Hᵢ migration in zirconium silicate (ZrSiO₄) (zircon-type, 1- charge state) was studied in HSE06 (remark: this method missed its lab check), where its barrier to long-range migration in 3D equals 0.41 eV.

Hᵢ migration in boron nitride (BN) (hexagonal, 1- charge state) was studied in HSE06 (remark: this method missed its lab check), where its barrier height for (0 0 1) in-plane migration equals 0.39 eV.

Within RPA+ on HSE06's orbitals, Arᵢ migration in disilicon dinitride oxide (Si₂N₂O) (orthorhombic, neutral charge state) (remark: this method missed its lab check) is found to have a [0 0 1] migration barrier of 0.80 eV.

Migration of the Li vacancy in lithium bromide (LiBr) (rock-salt, 1- charge state) was studied in RPA+ on HSE06's orbitals, where its single-hop diffusion barrier at the shortest hop distance of 3.87 Å equals 0.36 eV.

Within HSE06 on a learned potential's paths, Na migration by the vacancy mechanism in NaGaCl4 (space group P212121) (charge: 1, path: the easiest) is found to have an activation energy for migration of 0.57 eV.

Brᵢ migration in YAG (Y₃Al₅O₁₂) (space group Ia3̄d) (garnet, 1- charge state) was studied in r2SCAN (remark: In r2SCAN a form with the displaced host atom further from the guest, or the host further rearranged, lies up to 0.9 eV below the lowest compact form), where its E_mig for 3D diffusion equals 1.24 eV.

Vacancy-assisted diffusion of substitutional C on O sites in hafnium oxide (HfO₂) (monoclinic, neutral charge state) was studied in RPA+ on r²SCAN's orbitals (remark: this method missed its lab check), where its [0 1 0] migration barrier equals 2.87 eV.

Within RPA+ on HSE06's orbitals, Fe migration by the interstitial mechanism in GaAs (zinc-blende, charge +1, unpaired electrons: 3) (remark: The search reached its limit of time before it had tried every likely hop, so a lower path is likelier than usual) is found to have a barrier to long-range migration in 3D of 0.45 eV.

Within RPA+ on HSE06's orbitals, Inᵢ migration in cadmium telluride (CdTe) (zinc-blende, 1+ charge state) (remark: this method missed its lab check) is found to have a barrier to long-range migration in 3D of 0.78 eV.

Ni migration by the interstitial mechanism in GaP (zinc-blende, charge 0) was studied in RPA+ on r²SCAN's orbitals, where its barrier to long-range migration in 3D equals 0.61 eV.

Vacancy-assisted diffusion of substitutional Al on Ga sites in gallium nitride (GaN) (wurtzite, 3- charge state) was studied in r2SCAN (remark: this method missed its lab check), where its barrier height for (0 0 1) in-plane migration equals 2.23 eV.

Within r2SCAN, Snᵢ migration in lanthanum aluminate (LaAlO₃) (space group R3̄c) (rhombohedral, 4+ charge state) (remark: In r2SCAN a form with the displaced host atom further from the guest, or the host further rearranged, lies up to 0.5 eV below the lowest compact form) is found to have an E_mig for 3D diffusion of 2.80 eV.

Within r²SCAN+rVV10 on a learned potential's paths, Snᵢ migration in tin telluride (SnTe) (space group Pnma) (ion charge: 2, path: the easiest) is found to have an activation energy for migration of 0.11 eV.

Within r²SCAN on a learned potential's paths, Inᵢ migration in YMgIn (space group P6̄2m) (path: the easiest) is found to have an activation energy for migration of 0.65 eV.

Pᵢ migration in zinc telluride (ZnTe) (zinc-blende, 1+ charge state) was studied in RPA+ on r²SCAN's orbitals (remark: r2SCAN's gap at that k-point is only 0.24 eV in one structure, and the RPA is unsure at small gaps; this method missed its lab check), where its barrier to long-range migration in 3D equals 0.82 eV.

Kᵢ migration in alumina (Al₂O₃) (θ-phase, 1+ charge state) was studied in RPA+ on r²SCAN's orbitals (remark: this method missed its lab check), where its [0 1 0] migration barrier equals 0.75 eV.

Within HSE06, Mg migration by the interstitial mechanism in ZrO2 (space group P21/c) (monoclinic, charge +2) is found to have an E_mig for 3D diffusion of 2.40 eV.

Zrᵢ migration in yttrium oxyfluoride (YOF) (space group R3̄m) (rhombohedral, 4+ charge state) was studied in HSE06 (remark: In r2SCAN the search met a form with two or more host atoms on other elements' sites, 3.4 eV under the path's top; The lowest form's or the saddle's largest moves, in the smaller cell and then in HSE06, add up to over 0.8 Å, so HSE06's value is less sure), where its migration energy for two-dimensional diffusion in the (0 0 1) plane equals 3.61 eV.

Beᵢ migration in B3 beryllium sulfide (ion charge: 2, path: the easiest) was studied in r²SCAN on a learned potential's paths, where its activation energy for migration equals 0.82 eV.

Within r2SCAN, Fᵢ migration in ordered Hf₀.₅Zr₀.₅O₂ (ordered ferroelectric, 1- charge state) (remark: this method missed its lab check) is found to have a [0 0 1] migration barrier of 0.81 eV.

Migration of the Ba vacancy in Ba₂Mn₂OSe₂F₂ (space group I4/mmm) (ion charge: 2, path: the easiest) was studied in r²SCAN on a learned potential's paths, where its activation energy for migration equals 1.71 eV.

Within r2SCAN, Coᵢ migration in silicon (Si) (diamond-cubic, neutral charge state, unpaired electrons: 1) is found to have a barrier to long-range migration in 3D of 0.25 eV.

Bᵢ migration in scandium oxide (Sc₂O₃) (bixbyite, 3+ charge state) was studied in RPA+ on HSE06's orbitals (remark: this method missed its lab check), where its barrier to long-range migration in 3D equals 2.28 eV.

B migration by the interstitial mechanism in AlN (space group P63mc) (wurtzite, charge -1, unpaired electrons: 2) was studied in r2SCAN (remark: If the spin changes on the way, to 0 unpaired electrons, the barrier in r2SCAN could be as low as 0.70 eV; In HSE06 the form with 0 unpaired electrons is 0.08 eV lower, and its own barrier is 0.64 eV), where its migration energy for two-dimensional diffusion in the (0 0 1) plane equals 1.88 eV and its upper limit on E_mig for 3D diffusion equals 2.54 eV.

Be migration by the interstitial mechanism in SrTiO3 (tetragonal, charge +2) was studied in RPA+ on HSE06's orbitals (remark: this method missed its lab check), where its barrier to long-range migration in 3D equals 1.33 eV.

Naᵢ migration in titanium dioxide (TiO₂) (anatase, 1+ charge state) was studied in RPA+ on HSE06's orbitals (remark: this method missed its lab check), where its barrier to long-range migration in 3D equals 0.54 eV.

Hᵢ migration in silica (SiO₂) (space group P3₂21) (α-quartz, 1- charge state) was studied in r2SCAN, where its [0 0 1] migration barrier equals 0.29 eV and its upper limit on E_mig for 3D diffusion equals 0.34 eV.

Mgᵢ migration in yttrium oxide (Y₂O₃) (space group Ia3̄) (bixbyite, 2+ charge state) was studied in HSE06, where its E_mig for 3D diffusion equals 1.10 eV.

Within r²SCAN on a learned potential's paths, migration of the Si vacancy in YSi₃ (space group I4/mmm) (path: the easiest) is found to have an activation energy for migration of 0.87 eV.

As migration by the interstitial mechanism in Cu2O (cuprite, charge -1) was studied in RPA+ on r²SCAN's orbitals (remark: The lowest form's or the saddle's largest moves, in the smaller cell and then in HSE06, add up to over 0.8 Å, so HSE06's value is less sure; this method missed its lab check), where its barrier to long-range migration in 3D equals 0.81 eV.

Within RPA+ on r²SCAN's orbitals, B migration by the interstitial mechanism in SiC (3C, charge +3) (remark: this method missed its lab check) is found to have a barrier to long-range migration in 3D of 3.01 eV.

F migration by the vacancy mechanism in Fe(SO4)F (space group C2/c) (charge: -1, path: the easiest) was studied in HSE06 on a learned potential's paths, where its activation energy for migration equals 2.80 eV.